Simulation summary

crystal & space group & functional & calculated largest gap near E$_{F}$ [eV] & calculated electronic gap between occupied and empty levels [eV] \\
\hline
WMo$_{3}$STe$_{7}$ & #8 & HSE06 & 1.079 & 1.079 \\